First-principles data

We ran r2SCAN-L on Au3V2 (I4/mmm) and found that its density of states within about 0.2 eV of the Fermi level is 1.027 states/eV per atom.

We ran PBEsol on Nb2C3 (Cmcm) (lattice fixed to that of Nb2B3) and found that its density of states within about 0.2 eV of the Fermi level is 0.463 states/eV per atom.

We ran TASK on TiCr2S6 (C2/m) (+1.5% uniaxial strain along [010]) and found that its density of states within about 0.2 eV of the Fermi level is 0.389 states/eV per atom, its spin polarisation near the Fermi level is 56.23 % and its largest spin moment on one atom is 3.034 μB.

When Al3Cr (I4/mmm) (uniaxially strained by -1% along [001]) is calculated with r2SCAN (remark: not the ground state), the density of states within about 0.2 eV of the Fermi level is 0.315 states/eV per atom, the spin polarisation near the Fermi level is -16.31 % and the largest spin moment on one atom is 2.826 μB.